Calculated properties

Within RPBE//rev-vdW-DF2, RuH(PF₃)₄* → Ru(PF₃)₄* + H* on Ru(0001) (remark: a bond is so stretched that an adsorbate may be little more than its pieces; the barrier may be too low, as DFT didn't follow the whole path) is found to have an Ea from the adsorbed reactant of 0.43 eV.
CH₃C(O)CHC(O)CH₂O* → CH₃C(O)CHC(CH₂)O* + O* on Cu(111) was studied in RPBE//rev-vdW-DF2, where its Ea from the adsorbed reactant equals 1.03 eV.
CH₃CCH₃(ads) → CH₃CCH₂(ads) + H(ads) on Si-terminated NiSi₂(111) was studied in RPBE//rev-vdW-DF2, where its Ea from the adsorbed reactant equals 0.36 eV.
the reaction CH3CHCH* → CH2CHCH* + H* on Al/Ni-terminated NiAl(110) was studied in r²SCAN+rVV10//rev-vdW-DF2 (remark: the same calculation in rev-vdW-DF2 missed its lab check), where its Ea from the adsorbed reactant equals 1.28 eV.
Within optB88-vdW//rev-vdW-DF2, CH₃NC(CH₃)O* → CH₃C(O)NCH₂* + H* on Rh(111) (remark: the same calculation in rev-vdW-DF2 missed its lab check) is found to have an Ea from the adsorbed reactant of 0.77 eV.
the reaction MoCp(CO)2(NO)* → MoCp(CO)(NO)* + CO* on Mo(110) precovered with 1.7 (Cp) per nm² (surface cell area 1.75 nm²) was studied in r²SCAN+rVV10//rev-vdW-DF2 (remark: the same calculation in rev-vdW-DF2 missed its lab check on clean surfaces' barriers; an adsorbed state may be short-lived; it may split as it lands), where its Ea from the adsorbed reactant equals 0.47 eV.
Within rev-vdW-DF2, the surface reaction MoO(OH)(ads) → MoO₂(ads) + H(ads) on the Mo/N-terminated (001) plane of β-Mo₂N (remark: this method missed its lab check) is found to have an Ea from the adsorbed reactant of 0.97 eV.
Within optB88-vdW//rev-vdW-DF2, the reaction Ti(N(CH3)2)2Cl2* → Ti(N(CH3)2)Cl2* + N(CH3)2* on Al-terminated Al3Ti(110) (remark: the same calculation in rev-vdW-DF2 missed its lab check) is found to have an Ea from the adsorbed reactant of 0.66 eV and an ETS − E(gas-phase reactant) of -1.58 eV.
the reaction CHNH* → HCN* + H* on W(110) was studied in r²SCAN+rVV10//rev-vdW-DF2 (remark: the same calculation in rev-vdW-DF2 missed its lab check), where its Ea from the adsorbed reactant equals 1.07 eV.
the reaction acac* → CH3C(O)CHC(CH2)O* + H* on Ni/Si-terminated NiSi(010) (axes b < a < c) (acac: acetylacetonate) was studied in RPBE//rev-vdW-DF2, where its Ea from the adsorbed reactant equals 1.28 eV.
Within rev-vdW-DF2, the dissociation step *CHCHCCHCH → *CHCHC + *C₂H₂ on the Al-terminated (001) facet of theta-phase CuAl₂ (remark: this method missed its lab check; a much lower path may exist) is found to have an Ea from the adsorbed reactant of 1.44 eV.
Within rev-vdW-DF2, the splitting of SiCl₃OH* into SiCl₃* and OH* on the tetragonal WSi₂(112) surface with silicon as the outermost layer (remark: this method missed its lab check; the saddle is mainly another motion than the bond's breaking) is found to have an Ea from the adsorbed reactant of 0.63 eV and an ETS − E(gas-phase reactant) of 0.09 eV.